Calculated properties

| Compound | Case | Theory | Remark | Result |
|---|---|---|---|---|
| amorphous In-Ga-Zn oxide (In:Ga:Zn = 1:3:2) | Zn atom (with a share of the trapped electrons; neighbours O at 1.94, 1.99 and 2.08 Å; nearest metal Zn at 2.43 Å; 4.3 Å from the defect) at an O vacancy holding one H (charge -1; as H on metal; the missing O was bonded to 2 Ga and 2 Zn; nearest metals Ga at 1.8 Å, Zn at 2.2 Å, Ga at 2.4 Å, Zn at 3.3 Å and Ga at 3.6 Å) | LAK ΔSCF on r²SCAN geometries | not checked against measurements; a learned potential made the glass; metals trap two of the electrons, and in HSE06 such forms are almost never as stable as charge +1; without the cell's charged background, about 0.2 eV higher per unit of positive charge | Zn 2p XPS binding energy shift vs. the mean over Zn atoms in the defect-free film -0.31 eV |
| amorphous indium gallium zinc oxide with an atomic ratio of In:Ga:Zn = 1:3:6 | Zn atom (neighbours O at 1.95, 1.97 and 2.12 Å; H at 1.57 Å; nearest metal Zn at 2.79 Å; 1.57 Å from the defect) at interstitial H (charge -1; as H on metal; nearest metals Zn at 1.6 Å, Zn at 1.9 Å, Zn at 2.7 Å, Ga at 2.9 Å and Zn at 3.3 Å) | LAK ΔSCF on r²SCAN geometries | not checked against measurements; a learned potential made the glass; usually not the lowest form at this charge; includes a lasting rearrangement of the glass; without the cell's charged background, about 0.2 eV higher per unit of positive charge | Zn 2p XPS binding energy shift vs. the mean over Zn atoms in the defect-free film 0.08 eV |
| amorphous InZnO_x (In/Zn = 1/2) | Zn atom (neighbours O at 1.92, 2.01, 2.14 and 2.25 Å; H at 1.69 Å; nearest metal Zn at 2.80 Å; 1.69 Å from the defect) at an O vacancy holding one H (charge +1; as H on metal; the missing O was bonded to 1 In and 3 Zn; nearest metals Zn at 1.7 Å, Zn at 2.0 Å, Zn at 2.3 Å, In at 2.8 Å and In at 3.1 Å) | LAK ΔSCF on r²SCAN geometries | not checked against measurements; a learned potential made the glass; includes a lasting rearrangement of the glass; without the cell's charged background, about 0.2 eV higher per unit of positive charge | Zn 2p XPS binding energy shift vs. the mean over Zn atoms in the defect-free film 0.11 eV |
| sphalerite (zinc sulphide) | complex of a hydrogen interstitial and a sulfur vacancy, charge +1, atom: Zn with 3 S at 2.25 Å, 2.9 Å from the defect | HSE06 ΔSCF on r²SCAN geometries | such values missed their lab check, which had only other elements | Zn 2p BE shift vs. pristine crystal 1.08 eV |
| amorphous indium gallium zinc oxide with an atomic ratio of In:Ga:Zn = 1:1:4 | Zn atom (with a share of the trapped electrons; neighbours O at 2.04, 2.05 and 2.11 Å; nearest metal Zn at 2.58 Å; 1.67 Å from the defect) at an O vacancy (charge 0; the missing O was bonded to 3 Zn; nearest metals Zn at 1.6 Å, Zn at 1.7 Å, Zn at 2.1 Å, Zn at 3.0 Å and Zn at 3.0 Å) | r²SCAN ΔSCF | not checked against measurements; a learned potential made the glass | Zn 2p XPS binding energy shift vs. the mean over Zn atoms in the defect-free film -0.19 eV |
| amorphous In-Ga-Zn oxide (In:Ga:Zn = 5:1:6) | Zn atom (with a share of the trapped electrons; neighbours O at 1.92, 2.03 and 2.11 Å; nearest metal In at 2.56 Å; 1.76 Å from the defect) at an O vacancy with one H 3.7 Å away (charge -1; as H on metal; the missing O was bonded to 2 In and 2 Zn; the metals nearest to the vacant site are Zn at 1.8 Å, In at 2.0 Å, Zn at 2.3 Å, In at 2.7 Å and In at 3.4 Å) | HSE06 ΔSCF on r²SCAN geometries | not checked against measurements; a learned potential made the glass; it may ionize in a larger cell; metals trap two of the electrons, and in HSE06 such forms are almost never as stable as charge +1; without the cell's charged background, about 0.2 eV higher per unit of positive charge | Zn 2p XPS binding energy shift vs. the mean over Zn atoms in the defect-free film -0.28 eV |
| amorphous indium gallium zinc oxide with an atomic ratio of In:Ga:Zn = 2:1:2 | Zn atom (with a share of the trapped electrons; neighbours O at 1.95, 2.00 and 2.24 Å; nearest metal In at 2.56 Å; 4.37 Å from the defect) at interstitial H (charge -1; as a hydroxyl; nearest metals Zn at 2.4 Å, Zn at 2.5 Å, In at 2.7 Å, In at 2.9 Å and In at 3.0 Å) | HSE06 ΔSCF on r²SCAN geometries | not checked against measurements; a learned potential made the glass; it may ionize in a larger cell; metals trap two of the electrons, and in HSE06 such forms are almost never as stable as charge +1; includes a lasting rearrangement of the glass; without the cell's charged background, about 0.2 eV higher per unit of positive charge | Zn 2p XPS binding energy shift vs. the mean over Zn atoms in the defect-free film -0.11 eV |
| amorphous Al2O3 on amorphous InGaZn4O7 | Zn atom (bonded to 3 O at 1.97 to 2.11 Å and 1 N at 2.05 Å; bonded to the added N; 0.4 Å into the amorphous InGaZn4O7 from the interface) at an O vacancy with 2 N in place of 2 O beside it (charge +3; spin moment 1 μB; 0.8 Å into the amorphous Al2O3 from the interface) in a stack | PBEsol ΔSCF on HSE06 geometries | atoms' shifts narrowly missed their lab check; one small model of the interface; the mean of any spin-split line; includes a wider rearrangement of the stack; atoms move off their sites | core-level shift (CLS) of Zn 2p from its mean binding energy inside the pristine (defect-free) amorphous InGaZn4O7 0.97 eV |
| amorphous indium gallium zinc oxide with an atomic ratio of In:Ga:Zn = 3:2:1 | Zn atom (neighbours O at 1.93, 1.99, 2.01 and 2.06 Å; nearest metal Ga at 2.86 Å), no defects, quench #4 | HSE06 ΔSCF on r²SCAN geometries | not checked against measurements; a learned potential made the glass | Zn 2p XPS binding energy shift vs. the mean over Zn atoms in the defect-free film 0.15 eV |
| amorphous InZnO_x (In/Zn = 1/3) | Zn atom (neighbours O at 1.90, 1.93 and 2.11 Å; H at 1.55 Å; nearest metal Zn at 2.55 Å; 1.55 Å from the defect) at an O vacancy with one H 3.5 Å away (charge -1; as H on metal; the missing O was bonded to 1 In and 3 Zn; the metals nearest to the vacant site are Zn at 1.5 Å, Zn at 2.0 Å, Zn at 2.1 Å, In at 2.1 Å and In at 3.5 Å) | HSE06 ΔSCF on r²SCAN geometries | not checked against measurements; a learned potential made the glass; it may ionize in a larger cell; metals trap two of the electrons, and in HSE06 such forms are almost never as stable as charge +1; without the cell's charged background, about 0.2 eV higher per unit of positive charge | Zn 2p XPS binding energy shift vs. the mean over Zn atoms in the defect-free film 0.25 eV |
| a-InGaZnO4 cooled at a rate of 270 × 10¹² K/s | Zn atom (neighbours O at 1.93, 1.96, 2.17 and 2.38 Å; H at 1.66 Å; nearest metal In at 2.65 Å; 1.66 Å from the defect) at an O vacancy with one H 3.0 Å away (charge -1; as H on metal; the missing O was bonded to 1 In, 1 Ga and 1 Zn; the metals nearest to the vacant site are Zn at 1.6 Å, In at 2.0 Å, Ga at 2.5 Å, Zn at 3.1 Å and Zn at 3.5 Å) | r²SCAN ΔSCF | not checked against measurements; a learned potential made the glass; it may ionize in a larger cell; metals trap two of the electrons, and in HSE06 such forms are almost never as stable as charge +1; includes a lasting rearrangement of the glass; without the cell's charged background, about 0.2 eV higher per unit of positive charge | Zn 2p XPS binding energy shift vs. the mean over Zn atoms in the defect-free film 0.23 eV |
| a-HfO2/a-InGaZn4O7 stack | Zn atom (bonded to 4 O at 1.86 to 2.18 Å; 2.7 Å from the defect's centre; 2.6 Å into the amorphous InGaZn4O7 from the interface) at an O vacancy (charge +2; 2.7 Å into the amorphous InGaZn4O7 from the interface) in a stack | PBEsol ΔSCF on HSE06 geometries | atoms' shifts narrowly missed their lab check; one small model of the interface; includes a wider rearrangement of the stack | core-level shift (CLS) of Zn 2p from its mean binding energy inside the pristine (defect-free) amorphous InGaZn4O7 0.34 eV; initial-state contribution to the Zn 2p core-level shift relative to the mean line position inside defect-free amorphous InGaZn4O7 0.49 eV; screening contribution to the Zn 2p binding-energy shift with respect to the average inside the a-InGaZn4O7 without the defect -0.15 eV |
| amorphous In-Zn oxide (In:Zn = 2:1) | Zn atom (neighbours O at 1.91, 1.92 and 2.02 Å; H at 1.74 Å; nearest metal In at 3.12 Å; 1.74 Å from the defect) at an O vacancy with one H 3.8 Å away (charge -1; as H on metal; the missing O was bonded to 3 In and 1 Zn; the metals nearest to the vacant site are Zn at 1.8 Å, In at 1.8 Å, In at 2.2 Å, Zn at 2.9 Å and In at 3.2 Å) | r²SCAN ΔSCF | not checked against measurements; a learned potential made the glass; it may ionize in a larger cell; metals trap two of the electrons, and in HSE06 such forms are almost never as stable as charge +1; without the cell's charged background, about 0.2 eV higher per unit of positive charge | Zn 2p XPS binding energy shift vs. the mean over Zn atoms in the defect-free film 0.26 eV |
| amorphous InZnO_x (In/Zn = 1/1) | Zn atom (neighbours O at 1.92, 1.96 and 1.97 Å; H at 1.64 Å; nearest metal Zn at 2.71 Å; 1.64 Å from the defect) at interstitial H (charge -1; as H on metal; nearest metals Zn at 1.6 Å, In at 1.9 Å, Zn at 2.2 Å, In at 3.2 Å and In at 3.2 Å) | HSE06 ΔSCF on r²SCAN geometries | not checked against measurements; a learned potential made the glass; usually not the lowest form at this charge; without the cell's charged background, about 0.2 eV higher per unit of positive charge | Zn 2p XPS binding energy shift vs. the mean over Zn atoms in the defect-free film 0.06 eV |
| amorphous indium gallium zinc oxide with an atomic ratio of In:Ga:Zn = 10:1:1 | Zn atom (neighbours O at 1.91, 2.02 and 2.03 Å; H at 1.54 Å; nearest metal Ga at 3.04 Å; 1.54 Å from the defect) at an O vacancy with one H 3.3 Å away (charge -1; as H on metal; the missing O was bonded to 2 Ga and 1 Zn; the metals nearest to the vacant site are Ga at 1.6 Å, In at 2.0 Å, Ga at 2.2 Å, Zn at 3.3 Å and In at 3.7 Å) | HSE06 ΔSCF on r²SCAN geometries | not checked against measurements; a learned potential made the glass; it may ionize in a larger cell; metals trap two of the electrons, and in HSE06 such forms are almost never as stable as charge +1; includes a lasting rearrangement of the glass; without the cell's charged background, about 0.2 eV higher per unit of positive charge | Zn 2p XPS binding energy shift vs. the mean over Zn atoms in the defect-free film -0.20 eV |
| amorphous indium gallium zinc oxide with an atomic ratio of In:Ga:Zn = 1:4:1 | Zn atom (neighbours O at 1.94, 1.96, 2.01, 2.14 and 2.23 Å; nearest metal Ga at 2.75 Å), no defects, quench #6 | LAK ΔSCF on r²SCAN geometries | not checked against measurements; a learned potential made the glass | Zn 2p XPS binding energy shift vs. the mean over Zn atoms in the defect-free film -0.06 eV |
| amorphous InZnO_x (In/Zn = 1/5) | nearest metal to an H on metal at an O vacancy holding one H (charge +1) | r²SCAN ΔSCF | not checked against measurements; a learned potential made the glass; without the cell's charged background, about 0.2 eV higher per unit of positive charge; some sites include a lasting rearrangement of the glass | Zn 2p BE shift vs. the defect-free film's Zn mean (average of 18 Zn sites) 0.30 eV; lowest Zn 2p binding energy shift among 18 Zn sites with respect to the Zn average in the defect-free film -0.05 eV; Zn 2p BE shift vs. the defect-free film's Zn mean (highest of 18 sites occupied by Zn) 0.67 eV |
| amorphous Ga-Zn oxide (Ga:Zn = 5:1) | Zn atom (neighbours O at 1.90, 1.95 and 1.98 Å; nearest metal Ga at 3.02 Å; 2.55 Å from the defect) at interstitial H (charge +1; as a hydroxyl; nearest metals Ga at 2.3 Å, Ga at 2.5 Å, Zn at 2.6 Å, Ga at 2.6 Å and Zn at 3.1 Å) | r²SCAN ΔSCF | not checked against measurements; a learned potential made the glass; without the cell's charged background, about 0.2 eV higher per unit of positive charge | Zn 2p XPS binding energy shift vs. the mean over Zn atoms in the defect-free film 0.67 eV |
| a-SiO2/a-InGaZnO4 stack | Zn atom (bonded to 4 O at 1.95 to 2.19 Å and 1 Cl at 2.38 Å; bonded to the added Cl; 2.2 Å into the amorphous InGaZnO4 from the interface) at an O vacancy with added Cl (charge +1; 3.3 Å into the amorphous InGaZnO4 from the interface) in a stack | PBEsol ΔSCF on HSE06 geometries | atoms' shifts narrowly missed their lab check; one small model of the interface; includes a wider rearrangement of the stack | core-level shift (CLS) of Zn 2p from its mean binding energy inside the pristine (defect-free) amorphous InGaZnO4 0.62 eV; initial-state contribution to the Zn 2p core-level shift relative to the mean line position inside defect-free amorphous InGaZnO4 0.66 eV; screening contribution to the Zn 2p binding-energy shift with respect to the average inside the a-InGaZnO4 without the defect -0.04 eV |
| amorphous Al2O3 on amorphous InGaZnO4 | Zn atom (bonded to 3 O at 1.99 to 2.10 Å and 1 Ga at 2.46 Å; 1.8 Å from the defect's centre; 3.9 Å into the amorphous InGaZnO4 from the interface) at an O vacancy (charge 0; 3.9 Å into the amorphous InGaZnO4 from the interface) in a stack | HSE06 ΔSCF | atoms' shifts narrowly missed their lab check; one small model of the interface; includes a wider rearrangement of the stack | core-level shift (CLS) of Zn 2p from its mean binding energy inside the pristine (defect-free) amorphous InGaZnO4 -0.35 eV |
| amorphous indium gallium zinc oxide with an atomic ratio of In:Ga:Zn = 2:1:3 | Zn atom (neighbours O at 1.99, 2.02 and 2.06 Å; H at 1.61 Å; nearest metal Zn at 2.69 Å; 1.61 Å from the defect) at an O vacancy holding one H (charge -1; as H on metal; the missing O was bonded to 2 In and 2 Zn; nearest metals In at 1.4 Å, In at 2.3 Å, Zn at 2.4 Å, Zn at 3.1 Å and Zn at 3.1 Å) | HSE06 ΔSCF on r²SCAN geometries | not checked against measurements; a learned potential made the glass; it may ionize in a larger cell; metals trap two of the electrons, and in HSE06 such forms are almost never as stable as charge +1; without the cell's charged background, about 0.2 eV higher per unit of positive charge | Zn 2p XPS binding energy shift vs. the mean over Zn atoms in the defect-free film 0.28 eV |
| amorphous GaZnO_x (Ga/Zn = 1/2) | Zn atom (with a share of the trapped electrons; neighbours O at 1.93, 1.95 and 2.47 Å; nearest metal Zn at 2.51 Å; 1.41 Å from the defect) at an O vacancy (charge 0; the missing O was bonded to 1 Ga and 3 Zn; nearest metals Zn at 1.4 Å, Zn at 1.8 Å, Zn at 1.8 Å, Ga at 3.2 Å and Zn at 3.2 Å) | HSE06 ΔSCF on r²SCAN geometries | not checked against measurements; a learned potential made the glass; includes a lasting rearrangement of the glass | Zn 2p XPS binding energy shift vs. the mean over Zn atoms in the defect-free film -0.15 eV |
| amorphous indium gallium zinc oxide with an atomic ratio of In:Ga:Zn = 1:1:2 | Zn atom (neighbours O at 1.96, 1.98 and 2.03 Å; H at 1.73 Å; nearest metal Ga at 2.75 Å; 1.73 Å from the defect) at interstitial H (charge -1; as H on metal; nearest metals Zn at 1.7 Å, In at 2.0 Å, In at 2.8 Å, Zn at 3.1 Å and Ga at 3.4 Å) | r²SCAN ΔSCF | not checked against measurements; a learned potential made the glass; usually not the lowest form at this charge; without the cell's charged background, about 0.2 eV higher per unit of positive charge | Zn 2p XPS binding energy shift vs. the mean over Zn atoms in the defect-free film -0.05 eV |
| amorphous GaZnO_x (Ga/Zn = 1/5) | Zn atom (with a share of the trapped electrons; neighbours O at 1.96, 2.05 and 2.19 Å; nearest metal Zn at 2.64 Å; 1.65 Å from the defect) at an O vacancy (charge 0; the missing O was bonded to 4 Zn; nearest metals Zn at 1.6 Å, Zn at 1.7 Å, Zn at 1.7 Å, Zn at 2.0 Å and Zn at 3.1 Å) | r²SCAN ΔSCF | not checked against measurements; a learned potential made the glass | Zn 2p XPS binding energy shift vs. the mean over Zn atoms in the defect-free film 0.74 eV |